Calculated properties

rev-vdW-DF2 run on monoclinic indium(II) selenide in C2/m finished: ΔH_f = -0.48 eV atom⁻¹; vs expt.: InSe (rhombohedral, R3m): formation enthalpy -118 kJ/mol (298 K)
r2SCAN+rVV10 run on Tl2HfSe3 in C2/m finished: ΔH_f = -1.01 eV atom⁻¹
r²SCAN run on BePdF4 in I-4 finished: ΔH_f = -2.37 eV atom⁻¹
r²SCAN run on LiMgH3 in R3 finished: ΔH_f = -0.31 eV atom⁻¹